Computed values

amorphous MgAl2O4, reaction Mg-O + H2O → Mg-OH + H-O of one molecule with one Mg-O bond, at one 2.08 Å bond picked as typical, with the attacked Mg bonded to 5 O, and the leaving O to 1 Al and 3 Mg at angles of 89°, 109° and 128° to the bond, with the molecule beside it, before it reacts by r2SCAN+rVV10 (remark: a learned potential made the glass; other bonds change too) → Bader effective charge of the Mg being attacked 1.68 e, net Bader charge on the departing O -1.64 e, atoms-in-molecules (AIM) net charge of the molecule's oxygen -1.44 e, Bader charge of the transferred hydrogen 0.66 e
non-crystalline CaMgSi₂O₆, reaction Mg-O + H2O → Mg-OH + H-O of one molecule with one Mg-O bond, at one 1.97 Å bond picked as typical, with the attacked Mg bonded to 6 O, and the leaving O to 1 Si, 1 Mg and 1 Ca at angles of 101° and 129° to the bond, in the product by r2SCAN+rVV10 (remark: a learned potential made the glass; other bonds change too; the attacked bond doesn't fully break) → Bader effective charge of the Mg being attacked 1.69 e, net Bader charge on the departing O -1.50 e, atoms-in-molecules (AIM) net charge of the molecule's oxygen -1.44 e, Bader charge of the transferred hydrogen 0.65 e
amorphous MgSiO3, reaction Mg-O + H2O → Mg-OH + H-O of one molecule with one Mg-O bond, at one 2.35 Å bond picked as typical, with the attacked Mg bonded to 6 O, and the leaving O to 1 Si and 3 Mg at angles of 79°, 113° and 126° to the bond, in the product by r2SCAN+rVV10 (remark: a learned potential made the glass; other bonds change too; the molecule falls apart with no barrier) → Bader effective charge of the Mg being attacked 1.69 e, net Bader charge on the departing O -1.53 e, atoms-in-molecules (AIM) net charge of the molecule's oxygen -1.39 e, Bader charge of the transferred hydrogen 0.63 e